PSI (P3m1) / HSE06+D3 / calculated smallest valence-to-conduction band gap at the same k-point 1.809 eV
ordered In$_{1.5}$Al$_{0.5}$O$_{3}$ (P$\bar{6}$m2), uniaxial strain ε = +0.8% along [11$\bar{2}$0] / PBEsol / calculated smallest valence-to-conduction band gap at the same k-point 1.652 eV
ordered Sc$_{0.5}$In$_{0.25}$Al$_{0.25}$N (P3m1), lattice fixed to that of Sc$_{2}$GaAlN$_{4}$ / HSE06 / calculated smallest valence-to-conduction band gap at the same k-point 3.176 eV
SnF$_{2}$Cl$_{2}$ (P2/c), 4.5 GPa / PBEsol / calculated smallest valence-to-conduction band gap at the same k-point 2.191 eV
BaYCuSe$_{3}$ (Cmcm) / PBEsol0 / calculated smallest valence-to-conduction band gap at the same k-point 2.682 eV
Pb$_{3}$Ge$_{3}$S$_{2}$Se$_{2}$Te$_{2}$ (Cm), lattice fixed to that of Sn$_{3}$Ge$_{3}$S$_{2}$Se$_{2}$Te$_{2}$ / HSE06 (remark: doubtful: it relaxed to a cell whose proportions differ from the given one's by over 8%) / calculated smallest valence-to-conduction band gap at the same k-point 1.255 eV
RbAgPbF$_{6}$ (P312) / PBEsol / calculated smallest valence-to-conduction band gap at the same k-point 1.017 eV
HfTi$_{2}$GeO$_{8}$ (Imm2) / HSE06 / calculated smallest valence-to-conduction band gap at the same k-point 3.220 eV
MgCN$_{2}$ (P6$_{3}$/mmc), +2.25% [1$\bar{1}$00]/[11$\bar{2}$0] shear strain / B1WC / calculated smallest valence-to-conduction band gap at the same k-point 5.229 eV
rhombohedral Al4C3 (R-3m), -0.5% uniaxial strain along [1-100] / TPSS / calculated smallest valence-to-conduction band gap at the same k-point 1.948 eV
Pb$_{2}$HfSnO$_{6}$ (Imm2), lattice fixed to that of Pb$_{2}$HfTiO$_{6}$ / RS-DDH+SOC / calculated smallest valence-to-conduction band gap at the same k-point 2.961 eV
SnGe$_{2}$S$_{6}$ (C2/c) / GLLB-SC / calculated smallest valence-to-conduction band gap at the same k-point 3.400 eV
AgCuAl2Te4 (I-4), +2% biaxial strain in the (100) plane / GW (G₀W₀@HSE06) / calculated smallest valence-to-conduction band gap at the same k-point 2.182 eV
ordered Bi$_{2}$Se$_{0.5}$Te$_{2.5}$ (R$\bar{3}$m), uniaxial strain ε = +1.6% along [1$\bar{1}$00] / r2SCAN+rVV10 / calculated smallest valence-to-conduction band gap at the same k-point 0.464 eV
1T-SnS$_{2}$, +4.5% [11$\bar{2}$0]/[1$\bar{1}$00] shear strain / mTASK / calculated smallest valence-to-conduction band gap at the same k-point 2.826 eV [measured: unstrained SnS2 (CdI2 type (C6), P-3m1): smallest direct gap = 2.88 eV (direct transition, optical absorption)]
Cu$_{2}$InScO$_{4}$ (P2/m), lattice fixed to that of Cu$_{2}$InAlO$_{4}$ / HSE06 / calculated smallest valence-to-conduction band gap at the same k-point 3.251 eV
CaCl2-type PtO$_{2}$, -4.5% [001] uniaxial strain, lateral dimensions fixed / AM05 / calculated smallest valence-to-conduction band gap at the same k-point 0.994 eV
Pb5Se4Te (C2/m) / HISS / calculated smallest valence-to-conduction band gap at the same k-point 0.964 eV / Hill shear modulus 30.57 GPa / aggregate Young's modulus Y (VRH) 76.52 GPa / Poisson's ratio from the Hill-averaged bulk and shear moduli 0.251 / polycrystalline longitudinal elastic wave velocity v$_{l}$ 3.358 km/s / transverse acoustic velocity v$_{T}$ in polycrystalline form 1.935 km/s
B$_{3}$PAsSb (Imm2) / B1WC / calculated smallest valence-to-conduction band gap at the same k-point 1.370 eV
FrYSe$_{2}$ (R$\bar{3}$m) / HSE06 / calculated smallest valence-to-conduction band gap at the same k-point 3.011 eV
In$_{2}$GaP$_{3}$ (P3m1), under biaxial strain of -2.25% in the (0001) plane, other dimensions fixed / QSGW / calculated smallest valence-to-conduction band gap at the same k-point 1.918 eV
SrPbSSe (P4/mmm) / TPSSh / calculated smallest valence-to-conduction band gap at the same k-point 1.431 eV
Ag$_{2}$ZnSiSe$_{4}$ (I$\bar{4}$2m), lattice fixed to that of Ag$_{2}$ZnSiS$_{4}$ / MN15-L / calculated smallest valence-to-conduction band gap at the same k-point 1.799 eV
ZnSnP$_{2}$ (P$\bar{4}$m2), -2% equibiaxial strain in (001) / PBEsol / calculated smallest valence-to-conduction band gap at the same k-point 0.625 eV [measured: ZnSnP2 (chalcopyrite, I-42d): band gap = 1.45 eV (300 K, direct, undoped)]